| Compound | Case | Functional | Remark | Result |
|---|---|---|---|---|
| oxygen vacancy with incorporated nitrogen near the interface of amorphous SiO$_{2}$ on amorphous InGaZnO$_{4}$, model 2 | in the amorphous SiO$_{2}$, 0.5 Å away from interface 2 | r²SCAN | one site in one model; a metastable level in HSE06; the same calculation in HSE06 missed its lab check | ε(+2/+1) − E$_{VBM}$, a-InGaZnO$_{4}$ 1.01 eV; ε(+1/0) − E$_{VBM}$, a-InGaZnO$_{4}$ 0.55 eV |
| missing O atom with 2 H atoms added, near the boundary of amorphous Al$_{2}$O$_{3}$ on amorphous InGaZnO$_{4}$ | in the amorphous InGaZnO$_{4}$, 0.7 Å away from interface 2 | HSE | one site in one model; one charge is only metastable; the glass itself may hold the carrier; this method missed its lab check | ε(+2/0) − E$_{VBM}$, a-InGaZnO$_{4}$ 3.39 eV |
| a-HfO$_{2}$/a-InGaZnO$_{4}$ interface with a nearby oxygen vacancy | mixed Ga/In coordination (1 Ga, 2 In), 5.2 Å inside a-InGaZnO$_{4}$ from interface 2 | HSE | one site in one model; one charge is only metastable; the glass itself may hold the carrier; includes a wider rearrangement of the stack; not converged with the cell's size; a lower structure may be missing; this method missed its lab check | ε(+2/+1) − E$_{VBM}$, a-InGaZnO$_{4}$ 3.57 eV; thermodynamic transition level (+2/+1), energy below the conduction band minimum of amorphous InGaZnO$_{4}$ -0.95 eV; ε(+2/+1) − E$_{VBM}$, a-HfO$_{2}$ 3.02 eV; thermodynamic transition level (+2/+1), energy below the conduction band minimum of amorphous HfO$_{2}$ 2.54 eV; ε(+2/0) − E$_{VBM}$, a-InGaZnO$_{4}$ 2.73 eV; thermodynamic transition level (+2/0), energy below the conduction band minimum of amorphous InGaZnO$_{4}$ -0.11 eV |